Calculations on the (001) face of marrite (PbAgAsS3) (3.6-Å-thick slab) with HSE12 yield a calculated bandgap of 2.7 eV.
With GGA-PBEsol, we obtain for Ga3Al3S6TeSe2 (Cm, #8) a calculated bandgap of 0.6 eV.
Calculations on a (001)-cut slab of Y2MgSe3 (film thickness ~9 Å, plane indexed on the ordered lattice, Dy replacing the outermost Y atoms) with r²SCAN yield a calculated bandgap of 0.0 eV.
Calculations on BiRhCa (Pnma, #62) with HSEsol yield a calculated bandgap of 0.0 eV.